First-principles data

We ran RPBE//r2SCAN+rVV10 on the etch step (*Si)2(*SiCl)Si• + BCl3(g) → (*Si)2(*SiCl)SiCl + BCl2(g) (the dangling bond taking Cl from BCl3) on Si(100)-(2×1):Cl with one Cl on each dimer atom (1.18 nm² slab cell) (remark: r2SCAN+rVV10 missed its lab check on barriers; semilocal DFT tends to lower or remove radicals' barriers) and found that its activation barrier (from the adsorbed state) is 1.19 eV, its transition-state energy (relative to the separated reactants) is 1.32 eV, its reverse barrier (from the adsorbed products) is 0.12 eV and its overall barrier (largest rise from any state to a later one, desorption included) is 1.32 eV. We ran HSE06-D3(BJ)//r2SCAN+rVV10 with a ωB97M-V cluster correction on the etch step (*O)3Si(CF3) + HF(g) → (*O)3SiF + CHF3(g) (HF replacing CF3) on hydroxylated (101) face of α-cristobalite (SiO<sub>2</sub>) bearing 4.9 Q³ silanols per nm² (A<sub>cell</sub> = 1.63 nm²) (remark: r2SCAN+rVV10 missed its lab check on barriers) and found that its activation barrier (from the adsorbed state) is 2.56 eV, its transition-state energy (relative to the separated reactants) is 1.89 eV and its reverse barrier (from the adsorbed products) is 3.96 eV. We ran RPBE//r2SCAN+rVV10 on the etch step (*Si)2Ge(OH)2 + H2O(g) → (*Si)Ge(OH)3 + *SiH (H2O breaking the Ge-Si back bond; once the site has reacted with 1 H2O) on hydrogen-passivated Si<sub>0.5</sub>Ge<sub>0.5</sub>(100)-2×1 surface with a single H bonded to every dimer atom (site: Ge, initial bonds: O 1.79 Å, O 1.80 Å, Si 2.40 Å, Si 2.41 Å, bond broken: 2.41 Å, cell area: 1.22 nm²) (remark: r2SCAN+rVV10 missed its lab check on barriers; one random arrangement of the alloy) and found that its activation barrier (from the adsorbed state) is 1.68 eV, its transition-state energy (relative to the separated reactants) is 1.48 eV and its reverse barrier is 1.07 eV. When the etch step (*N)3Si(NH2) + HF(g) + HF(g) → (*N)2SiF(NH2) + *NH + HF(g) (HF breaking the Si-N back bond, with a second HF as the proton's relay) on amorphous Si3N4 with 4.3 NH2 and 4.3 NH per nm² (at a site where one Si atom starts bonded to N at 1.73, N at 1.73, N at 1.79, N at 1.79 Å, 1.16 nm² cell) is calculated with ωB97M-V//r2SCAN+rVV10 (remark: r2SCAN+rVV10 missed its lab check on barriers; a higher saddle may lie on the way; its edge-sharing tetrahedra may be unusually reactive; one patch of a glass that a learned potential made; one site of one small amorphous model; the saddle may be that of another motion; the surface is metastable, as it has a lower form), the activation barrier (from the adsorbed state) is 0.74 eV, the transition-state energy (relative to the separated reactants) is -0.78 eV, the reverse barrier (from the adsorbed products) is 1.91 eV and the overall barrier (largest rise from any state to a later one, desorption included) is 0.74 eV. When the ligand transfer O* + TiF4 → O-TiF3* + F*, which hands F to a top In atom (originally bonded to 5 O) on bare bixbyite In2O3(111) (1.78 nm² cell) is calculated with RPBE//r2SCAN+rVV10 (remark: not checked against measurements; a higher saddle may lie on the way; the ligand ends on another atom), the activation barrier (from the adsorbed state) is 0.17 eV, the transition-state energy (relative to the separated reactants) is -0.35 eV and the reverse barrier is 0.22 eV. When the reaction C2H4(g) → C2H4* (addition to dangling bonds; one C atom bonds to each site) at two neighbouring top atoms (bare C and bare C) on 4H-polytype SiC(000-1) otherwise covered by H (in-plane supercell area 0.98 nm²) is calculated with r2SCAN+rVV10 (remark: this method missed its lab check on barriers; a spin crossing wasn't calculated; a structure isn't fully relaxed; its electronic state is in doubt), the activation barrier (from the adsorbed state) is -0.01 eV and the overall barrier (largest rise from any state to a later one) is -0.01 eV. We ran HSE06-D3(BJ)//r2SCAN+rVV10 on the reaction O-H* + SiMe3(NC4H8) → O-SiMe3* + pyrrolidine (first ligand exchange) on hydroxylated (-111) surface of monoclinic HfO<sub>2</sub>, bearing 2.3 terminal and 2.3 bridging OH groups per square nanometre (in-plane supercell area 1.31 nm²) (remark: r2SCAN+rVV10 missed its lab check on barriers; a lower path may exist; the barrier may be largely the molecule's release from another site) and found that its activation barrier (from the adsorbed state) is 1.12 eV, its transition-state energy (relative to the separated reactants) is -0.35 eV, its reverse barrier (from the adsorbed products) is 1.43 eV and its overall barrier (largest rise from any state to a later one, desorption included) is 1.12 eV. We ran RPBE//r2SCAN+rVV10 on the etch step *AlCl + *O + HF(g) + HF(g) → *AlCl-F + *O-H + HF(g) (HF splitting its H-F bond over AlCl and O, with a second HF as the proton's relay) on chlorinated α-Al<sub>2</sub>O<sub>3</sub>(0001) surface with 5.1 terminal Cl/nm² and 5.1 bridging OH/nm² (A<sub>cell</sub> = 1.37 nm²) (remark: not checked against measurements; a higher saddle may lie on the way; the saddle covers only a later part of the step) and found that its activation barrier (from the start of the path) is 0.24 eV, its transition-state energy (relative to the separated reactants) is 0.41 eV and its overall barrier (largest rise from any state to a later one, desorption included) is 0.41 eV. We ran optB88-vdW//r2SCAN+rVV10 on the reaction Ru(C6H6)(chd) → C12H13Ru* + H* (by C-H scission, and then H2O leaves to the gas, taking the surface's OH with it; Ru(C6H6)(chd) = (benzene)(1,3-cyclohexadiene)ruthenium) on Cu<sub>2</sub>O(100) with 5.6×10¹⁴ cm⁻² bridging OH (copper native oxide model) (in-plane cell area 1.43 nm²) (remark: r2SCAN+rVV10 missed its lab check on barriers; a lower path may exist) and found that its activation barrier (from the adsorbed state) is 1.58 eV and its transition-state energy (relative to the separated reactants) is 0.61 eV. We ran r2SCAN+rVV10 on the reaction O-H* + Mo(NMe2)4 → O-Mo(NMe2)3* + HNMe2 (with further changes of bonds; Mo(NMe2)4 = tetrakis(dimethylamido)molybdenum) on amorphous Ta2O5 with 4.7 OH per nm² (1.27 nm² cell) (remark: this method missed its lab check on barriers; a spin crossing wasn't calculated; one patch of a glass that a learned potential made; the path was followed in a higher electronic state; the slab has a lower form) and found that its activation barrier (from the adsorbed state) is 1.03 eV and its transition-state energy (relative to the separated reactants) is -0.80 eV. We ran r2SCAN on r2SCAN+rVV10 geometries on the reaction Si-N + H2O → Si-OH + H-N of one molecule with one Si-N bond in Si<sub>4</sub>O<sub>5</sub>N<sub>2</sub> glass (one representative bond, length 1.73 Å, reacting Si center with 2 O and 2 N neighbors, departing N with 3 Si at 107° and 129° relative to the bond) (remark: barely checked against measurements; a learned potential made the glass; other bonds change too; probably about 0.2 eV too low, to judge by coupled cluster on molecules; includes the molecule's move from another atom, where it may react more easily; the attacked bond doesn't fully break) and found that its activation barrier (from the molecule's lowest state beside the bond) is 1.90 eV.